Computed values

Formula  Case  Method  Remark  Result
fluorine substituting for oxygen in amorphous InGaZnO4 with a low density of 5.53 g/cm³  E_F at CBM, vs. ½F2 and ½O2, original O-site coordination: 1 Zn (1.96 Å) + 2 In (2.05, 2.07 Å)  HSE06 (relaxed in HSE06)  a learned potential made the glass; not checked against measurements; one site in one model; the ion has left its site, so it's more like an interstitial near a neutral vacancy  formation energy (charge -1) -0.71 eV
cyclo[CH(SiH2)CHCHCHCH]/CoSi2(111) adsorption system (Si-terminated surface)  -  optB88-vdW//rev-vdW-DF2  the same calculation in rev-vdW-DF2 missed its lab check  formation energy (against SiH4(g), CH4(g) and H2(g)) 4.94 eV
SiCH3 adsorbate on Co(0001)  -  rev-vdW-DF2  this method missed its lab check  formation energy (against CH4(g), SiH4(g) and H2(g)) -0.94 eV
CCCC on the Si-terminated IrSi(011) surface (axes b < a < c)  -  r²SCAN+rVV10//rev-vdW-DF2  the same calculation in rev-vdW-DF2 missed its lab check  formation energy (against CH4(g) and H2(g)) 8.88 eV
O-vacancy defect near the Hf0.5Zr0.5O2(100) (orthorhombic)/SiO2 (amorphous) interface  4.4 Å into the amorphous SiO2 from interface 1, at a site bonded to 2 Si, Fermi level at the VBM of orthorhombic Hf0.5Zr0.5O2, against O2 molecules  HSE06  one site in one model; not checked against measurements  formation energy (charge +1) 1.64 eV; formation energy (charge 0) 5.80 eV
Al(N(CH3)2) adsorbed on W(110)  -  RPBE//rev-vdW-DF2  the same calculation in rev-vdW-DF2 missed its lab check  formation energy (against Al(s), CH4(g), NH3(g) and H2(g)) 1.34 eV
SiHCH3 adsorption on Ni-terminated δ-Ni2Si(100), axes ordered b < a < c  -  r²SCAN+rVV10//rev-vdW-DF2  the same calculation in rev-vdW-DF2 missed its lab check  formation energy (against CH4(g), SiH4(g) and H2(g)) -1.29 eV
CCCC(ads) on NbSi2(10-12) with Si termination  -  RPBE//rev-vdW-DF2  the same calculation in rev-vdW-DF2 missed its lab check  formation energy (against CH4(g) and H2(g)) 6.85 eV
Al(C2H5)I(ads) on Al3Ta(110) with Al termination  -  RPBE//rev-vdW-DF2  the same calculation in rev-vdW-DF2 missed its lab check  formation energy (against Al(s), CH4(g), HI(g) and H2(g)) 0.14 eV
interstitial fluorine in amorphous indium gallium zinc oxide (In:Ga:Zn = 1:1:4)  fluoride site at q = -1, bond lengths F–Ga 2.05 Å and F–In 2.22 Å, E_F at the CBM, referenced to ½F2  HSE06  a learned potential made the glass; not checked against measurements; one site in one model; includes a lasting rearrangement of the glass  formation energy (charge -1) -3.17 eV
MoCl2 adsorbed on Mo(110) precovered with 7.1 Cl per nm²  1.12 nm² cell  rev-vdW-DF2  this method missed its lab check on clean surfaces; the layer rearranges into a higher form than its reference, and a lower one may exist  formation energy (against Mo(s), HCl(g) and H2(g)) -1.05 eV; change in adsorption energy from the clean surface (positive if weaker) 1.86 eV
interstitial O in amorphous In-Ga-Zn oxide (In:Ga:Zn = 1:3:2)  at a site where it rests at charge 0 as a peroxide ion, with O bonded to Ga at 1.89 Å, In at 2.13 Å, and O bonded to Ga at 1.93 Å, In at 2.55 Å, Fermi level at the conduction band minimum, against ½O2  HSE06  a learned potential made the glass; not checked against measurements, and a related check on crystals missed; a single hole may be bound too weakly; one site in one model  formation energy (charge -1) 0.40 eV
an interstitial N2 molecule in amorphous In-Ga-Zn oxide (In:Ga:Zn = 5:1:3)  at a site beside a void where it rests at charge 0 as an N2 molecule, with N bonded to Zn at 2.18 Å, and N bonded to In at 2.53 Å, Fermi level at the conduction band minimum, against N2 gas  HISS  a learned potential made the glass; not checked against measurements; without dispersion; one site in one model  formation energy (charge 0) 1.70 eV
BO adsorbed on Al-terminated RuAl(100)  -  optB88-vdW//rev-vdW-DF2  the same calculation in rev-vdW-DF2 missed its lab check  formation energy (against BH3(g), H2O(g) and H2(g)) -1.89 eV
one added water molecule (whole or as two hydroxyls) in amorphous In-Ga oxide (In:Ga = 3:1)  mean over sites beside voids, Fermi level at the conduction band minimum, against water vapour  HSE06 (relaxed in HSE06)  a learned potential made the glass; not checked against measurements, and a related check on crystals missed; without dispersion  formation energy (charge 0, as two hydroxyls) -0.83 eV; formation energy (charge 0, as a whole molecule) -0.19 eV
Ir(CH3C(O)CHC(CH2)O)(acac) adsorbed on Al/Ir-terminated IrAl(110)  acac: acetylacetonate  r²SCAN+rVV10//rev-vdW-DF2  the same calculation in rev-vdW-DF2 missed its lab check  formation energy (against Ir(s), CH4(g), H2O(g) and H2(g)) 10.74 eV
NH2N adsorbate on Rh(111)  -  rev-vdW-DF2  this method missed its lab check  formation energy (against NH3(g) and H2(g)) 0.93 eV
SiClI2 adsorbed on Si-terminated tetragonal MoSi2(112)  -  RPBE//rev-vdW-DF2  the same calculation in rev-vdW-DF2 missed its lab check  formation energy (against HCl(g), SiH4(g), HI(g) and H2(g)) -2.20 eV
V_O near the interface of amorphous HfO2 deposited on monolayer WSe2  a-HfO2, distance to interface 2: 1.5 Å, site coordination: 3 Hf, E_F = E_VBM(ML WSe2), reference: O2 molecule  HISS  one site in one model; a nearby site is lower; a lower state of another sort isn't counted; a lower structure may be missing; not checked against measurements  formation energy (charge +2) 2.90 eV
CHC(CF3)O adsorbate on Ru(0001)  -  optB88-vdW//rev-vdW-DF2  the same calculation in rev-vdW-DF2 missed its lab check  formation energy (against CH4(g), H2O(g), HF(g) and H2(g)) 4.15 eV
N_O defect in a-In-Ga-O (In/Ga = 1/1)  O site originally coordinated by two Ga (1.84, 1.84 Å) and one In (2.18 Å), Fermi level at the CBM, referenced to ½N2 and ½O2  DD-PBE0  a learned potential made the glass; not checked against measurements, and a related check on crystals missed; one site in one model  formation energy (charge -1) 3.79 eV
CH3N(C)CH2CH2NCH2 on Al/Ni-terminated NiAl(110)  -  optB88-vdW//rev-vdW-DF2  the same calculation in rev-vdW-DF2 missed its lab check  formation energy (against CH4(g), NH3(g) and H2(g)) 5.86 eV
a-In-Zn-O (In:Zn = 1:5) containing an O_i defect  at a site where it rests at charge 0 as a peroxide ion, with O bonded to Zn at 1.99 Å, Zn at 2.01 Å, Zn at 2.30 Å, and O bonded to Zn at 1.96 Å, Zn at 2.05 Å, Fermi level at the conduction band minimum, against ½O2  r²SCAN  a learned potential made the glass; not checked against measurements, and a related check on crystals missed; one site in one model  formation energy (charge 0) 0.72 eV
SiH3 on Cp-covered NiSi(111) (mixed Ni/Si termination, initially 1.9 Cp ligands per nm²)  1.54 nm² surface supercell  RPBE//rev-vdW-DF2  the same calculation in rev-vdW-DF2 missed its lab check on clean surfaces  formation energy (against SiH4(g) and H2(g)) -0.55 eV